Computed values

Within HSE06, with r2SCAN's spin-orbit correction, lead(II) titanate (PbTiO3) (#148) is found to have a computed cell absorber E_g of 2.88 eV.
Within r2SCAN, the (101) surface of PtS (P42/mmc) is found to have a surface formation energy of 0.93 J/m^2.
Within r2SCAN, Cl3LiPb (#63) is found to have a volumetric mass density of 4.71 g/cm³, a signed distance to the hull of all other phases (positive above) of 10 meV atom⁻¹ and an atomisation energy per atom of 3.32 eV atom⁻¹.
perfluoromethane (CF4) (#15) was studied in CCSD(T) on pairs of molecules (with Hartree-Fock, MP2 and D4 for the rest), where its lattice energy from coupled cluster with singles, doubles and perturbative triples equals 18.0 kJ/mol.
When TaS (phase not stated) is measured, the density is 9.2 g/cm³. Within r2SCAN+rVV10, tantalum monosulfide (TaS) (#166) is found to have a volumetric mass density of 9.29 g/cm³, a signed distance to the hull of all other phases (positive above) of 125 meV atom⁻¹, an atomisation energy per atom of 6.65 eV atom⁻¹ and an electronic density of states at the Fermi level N(E_F) of 0.25 per eV per atom.
Experimentally, Ag2S3Si (P21/c) has a density of 4.3988 g/cm³ (monoclinic, calculated from X-ray cell). Within r2SCAN, Ag2S3Si (#14) is found to have a volumetric mass density of 4.38 g/cm³, a signed distance to the hull of all other phases (positive above) of 3 meV atom⁻¹ and an atomisation energy per atom of 3.68 eV atom⁻¹.
Within r2SCAN, the (10-11) face of Co2S3Sn3 (#148) (spin-paired calculation) is found to have a surface formation energy of 0.92 J/m^2.
Within r2SCAN, Al2MnSi (#136) is found to have an atomic volume of 15.1 Å³ per atom.
Within r2SCAN, the (103) face of SiW (#129) is found to have a surface formation energy of 2.76 J/m^2.
Cs2CoSiO4 (Cmc21) was studied in r2SCAN+U, where its shear modulus equals 14 GPa and its elastic modulus (E) equals 37 GPa.
Within HSE06, AgF5Li2 (#15) is found to have a computed band gap E_g of 2.19 eV.
Within r2SCAN, the (013) surface of TaMnP (Pnma) is found to have a WF of 4.19 eV.
Cu2MoSe4 (I-42m) was studied in r2SCAN, where its E_form equals -0.43 eV atom⁻¹.
Within r2SCAN+rVV10, the (11-23) surface of ZnInPSe (R3m) (remark: may be polar) is found to have a surface formation energy of 0.92 J/m^2.
The (103) face of InKSe2 (#122) was studied in r2SCAN+rVV10, where its surface formation energy equals 0.49 J/m^2.
Within r2SCAN+rVV10, Ca4NH5 (R-3m) is found to have a shear modulus of 36 GPa and an elastic modulus (E) of 88 GPa.
delafossite copper indium oxide (#166) was studied in HSE06, where its computed direct gap E_g^dir equals 2.64 eV.
Within evGW0, silicon monoselenide (SiSe) (#36) is found to have a computed band gap E_g of 1.45 eV.
Within r2SCAN, InLa3O6 (#36) is found to have a shear modulus of 45 GPa and an elastic modulus (E) of 121 GPa.
Al2C3Ti5 MAX phase was studied in r2SCAN, where its B_0 equals 159 GPa.
Within the RPA on formation and cohesion (on r2SCAN's orbitals), HfN4Zr2 (#63) is found to have a cohesive energy in the random-phase approximation of 6.96 eV atom⁻¹.
Within r2SCAN, GaSbO4·H2O (#2) is found to have an E_form of -1.37 eV atom⁻¹.
Within r2SCAN, Co3Ga2Sn2 (#71) is found to have a B_0 of 134 GPa.
H3NiSc (#63) was studied in r2SCAN, where its shear modulus equals 71 GPa and its elastic modulus (E) equals 179 GPa.
Within r2SCAN+DMFT at 600 K with a fixed double counting, paramagnetic, Mn5Ga (Cmmm) is found to have a DMFT bandgap E_g in the PM phase of 0.0 eV, a largest DMFT instantaneous on-site magnetic moment (z component) of 3.43 Bohr magnetons and a largest long-time local moment (z component, paramagnetic DMFT) of 3.15 Bohr magnetons.
Within r2SCAN+rVV10, the (101) face of ordered ZnSiAs0.5P1.5 (#5) is found to have a surface formation energy of 1.10 J/m^2.
Within r2SCAN+U, Mg2O3V (#164) is found to have a max. atomic moment of 2.18 Bohr magnetons, a saturation magnetisation μ_0M_s of 0.00 T and an energy by which FM order is favored over the best competing order of -272 meV per magnetic atom.
Within r2SCAN+rVV10, CaB2C2 (I4/mcm) is found to have a shear modulus of 105 GPa and an elastic modulus (E) of 254 GPa.
Within r2SCAN, LiHf2H6 (I4/mmm) is found to have an atomic volume of 8.5 Å³ per atom.
C2LuNi (#8) was studied in r2SCAN, where its atomic volume equals 11.4 Å³ per atom.
Cl6Mg (#2) was studied in DD-RSH-CAM, where its computed DD-RSH-CAM direct–fundamental gap difference E_g,dir − E_g equals 0.17 eV.
GdGeZn (#194) was studied in r2SCAN, where its atomic volume equals 20.6 Å³ per atom.